DFT results

According to AM05, Au3Sn2Ge2 [No. 12] has a theoretical Eg of 0.00 eV.
According to HSE06, Si-site Ge in YCuSi [No. 194] (1-in-8 replacement) has a density of states N(E) averaged over approximately EF ± 0.4 eV of 0.258 states/eV per atom.
According to r2SCAN, a (10-10)-oriented Sc3FeIn3Ge2 surface [No. 189] (12.2 Å thick film) has an E_vac − EF of 3.48 eV.
At the rVV10 level, a freestanding sheet of AuTlBr4 [No. 12] (2 layers thick) shows an energy of cleavage of 0.30 J m-2.
At the HSE06 level, a neutral Ti vacancy in Cs2TiBr5I [I4mm] (36-atom cell, from the pure elements) (remark: doubtful: it includes the strain energy of another functional's geometry) shows a formation energy E_f of 6.79 eV.
At the HSE06 level, a neutral Zn-on-Cd antisite (site 2 of 4) in Cd4ZnSTe4 [Cm] (30-atom cell) shows a theoretical widest band gap in the vicinity of the Fermi level of 1.471 eV and a theoretical ε(lowest unoccupied) − ε(highest occupied) of 1.471 eV.
According to rVV10, N-site O in W2NCl8 [No. 2] (1-in-4 replacement) has a density of states N(E) averaged over approximately EF ± 0.4 eV of 0.655 states/eV per atom.
According to TM, the (100) surface of Mn3Fe4 [C2/m] (8.0 Å film) has a net magnetization of 1.97 μ_B/atom.
At the N12-SX level, a (110)-oriented CdPo surface [No. 216] (9.5 Å thick film) shows a theoretical direct gap Eg,dir of 1.354 eV.
According to HSE06, a neutral Al-on-Mn antisite in Mn2AgAl3 [P4/mmm] (24-atom cell, from the pure elements) (remark: doubtful: it includes the strain energy of another functional's geometry) has a formation energy E_f of 0.35 eV.
At the HISS level, a (001)-oriented FeCo4Ni4 surface [No. 139] (5.2 Å thick film) (remark: doubtful: the k-mesh, or the interpolation on it, may be too coarse) shows an E_vac − EF of 4.33 eV.
At the PBEsol level, a (101)-oriented Nb3Pd2 surface [No. 139] (5.5 Å thick film) shows a surface formation energy of 2.46 J m-2.
According to v2-sregTM, Ru3Ni2Cu [C2] has a density of states N(E) averaged over approximately EF ± 0.4 eV of 1.240 states/eV per atom.
According to rVV10, AsSCl [No. 156] has a CBM effective mass of 0.52 m0.
According to WC, the (110) surface of CaMgY2 [P4/mmm] (10.6 Å film) has a density of states N(E) averaged over approximately EF ± 0.2 eV of 1.530 states/eV per atom.
At the PBEsol level, a (11-20)-oriented Ba2PtAl2 surface [No. 166] (8.6 Å thick film) shows a surface formation energy of 0.72 J m-2.
According to r2SCAN, a (010)-oriented Ti2RuCoSi2 surface [No. 31] (12.2 Å thick film) has a surface formation energy of 2.74 J m-2.
At the PBEsol level, a (010)-oriented Pd2Ni3GeSi3 surface [No. 38] (5.4 Å thick film) shows an E_vac − EF of 4.92 eV.
According to PBEsol+DMFT, a (001) film of CoPt (about 7 Å thick, with Pd for the outermost Pt) has a largest persistent d-electron local moment in the paramagnet of 1.519 Bohr magnetons, a maximum instantaneous local moment of a d shell of 1.857 Bohr magnetons and a quasiparticle mass enhancement factor m*/mb of 4.082.
At the LDA level, a (10-10)-oriented Hf3Pt2NiAl3 surface [No. 189] (12.2 Å thick film) (remark: doubtful) shows a density of states N(E) averaged over approximately EF ± 0.2 eV of 0.579 states/eV per atom.
At the rVV10 level, a neutral vacancy on the Hf sublattice (next to 3 Se and 3 Te) in ordered HfSe1.25Te0.75 [No. 6] (relative to the pure elements, supercell of 24 atoms) shows a formation energy E_f of 4.87 eV.
At the PBEsol level, N-site As (next to 6 Ta) in Ta2WMoN4 [No. 156] (1-in-16 replacement) shows a substitution energy E_sub of 5.52 eV.
According to r2SCAN, N-site Cl in Ba3FeN3 [No. 176] (1-in-12 replacement) has a density of states N(E) averaged over approximately EF ± 0.4 eV of 0.189 states/eV per atom, a total spin magnetic moment of the cell of 0.001 Bohr magnetons and a highest spin moment of any atom of 2.599 Bohr magnetons.
According to r2SCAN, Ga substituting for Zn (site 3 of 3) in Zn3Mo2O9 [P21/m] (1 in 6) has a theoretical widest band gap in the vicinity of the Fermi level of 2.665 eV and a theoretical ε(lowest unoccupied) − ε(highest occupied) of 0.352 eV.
According to r2SCAN, a neutral vacancy on the Sc sublattice in ScZrBi [No. 139] (periodic cell with 30 atoms) has a mean outward NN displacement Δr around the defect of -0.054 Å and a largest atomic shift in the host crystal of 0.061 Å.
At the LDA level, MnZn3Te4 [P-42m] shows a highest spin moment of any atom of 4.553 Bohr magnetons.
According to HSE06, the (010) surface of Ag2HgSiSe3Te [Cm] (4.2 Å film) has a surface formation energy of 0.24 J m-2.
At the PBEsol level, Sn-site Si (site 2 of 3) in ordered Sn0.6Ge0.4 [No. 22] (1-in-18 replacement) shows a density of states N(E) averaged over approximately EF ± 0.4 eV of 0.094 states/eV per atom.
At the HSE06 level, a neutral Sr-on-Mg antisite defect in SrMg2Rh2 [No. 127] (periodic cell with 30 atoms) shows a density of states N(E) averaged over approximately EF ± 0.4 eV of 0.242 states/eV per atom.
At the r2SCAN level, a neutral Ga self-interstitial in ordered BaIn2.5Ga1.5 [No. 115] (periodic cell with 30 atoms) shows a density of states N(E) averaged over approximately EF ± 0.4 eV of 0.294 states/eV per atom.
According to PBEsol, a neutral H self-interstitial in Cs2LiMnH6 [No. 147] (relative to the pure elements, supercell of 30 atoms) has a formation energy E_f of -0.19 eV.
According to PET-OMat-S (machine-learned potential), Pb3S2Se [No. 71] has an E_f of -0.55 eV atom⁻¹.